PBE gives Al<sub>4</sub>PAs<sub>2</sub>Sb (Pmm2) a hole mass (harmonic mean over directions) of 0.354 m_e, a shear modulus (Hill average) of 38.10 GPa, a Young's modulus (Hill average) of 95.63 GPa, a highest zone-centre vibration of the computed cell of 403.1 cm⁻¹, a Poisson's ratio (Hill average) of 0.255 and a Vickers hardness (empirical estimate) of 5.754 GPa. r2SCAN gives ScInN2 (P3m1) (remark: doubtful) a hole mass (harmonic mean over directions) of 0.577 m_e. PBE predicts that the SnGe<sub>4</sub>STe<sub>4</sub> (11-20) surface (R3m) (thickness t = 4.2 Å) has an electron affinity of 3.9 eV. r2SCAN gives the W<sub>2</sub>CSi (11-20) surface (P-6m2) (thickness t = 7.4 Å) a surface energy of 2.7 J/m2.